- Co4Pt4Ge (No. 139): DFT-LDA bulk elastic modulus 246 GPa
- Ge2H4O2SSe (No. 7), pressurized to 1 GPa: DFT-LDA calculated Eg 2.01 eV
- PdRh3 (No. 44): DFT (PBEsol) ΔEf 0.11 eV per atom
- C6H6N4O2 (P-1), at 6 GPa: DFT-LDA electron band mass 2.03 m_e
- Cu3La3Sb4 (No. 220), pressurized to 6 GPa: MS-PBEl calculated Eg 0.18 eV
- SnIn2Ni4Sb (No. 6): MACE-MPA-0 (machine-learned potential) bulk elastic modulus 104 GPa
- BiScLa3Sb3 (No. 38): PET-OMat-S (machine-learned potential) Hill shear modulus 24.60 GPa, Young's modulus E in the Hill approximation 63.68 GPa, Poisson's ratio νH in the Hill approximation 0.294, aggregate compressional wave velocity VP 3.608 km s⁻¹, vt (polycrystal) 1.948 km s⁻¹, Debye temperature (elastic) 201.5 K
- Ir2Bi2O7 (No. 227): optB86b-vdW N(E) within ~0.4 eV of EF 0.356 states/eV per atom
- GaZnAg6 (No. 187): r2SCAN meta-GGA (remark: doubtful: two programs disagree under PBEsol) optical constant n at 193 nm 1.023
- Ag3P (No. 221): DFT (PBEsol) reciprocal of the direction-averaged inverse hole effective mass 0.606 m_e, C11 142.9 GPa, C12 11.62 GPa, C44 -1.65 GPa
- Bi2InAu2 (No. 194), pressurized to 6 GPa: r2SCAN meta-GGA N(E) within ~0.2 eV of EF 0.319 states/eV per atom
- La2RbCsO4 (No. 187): HSE06 hybrid DFT calculated lowest direct bandgap 4.528 eV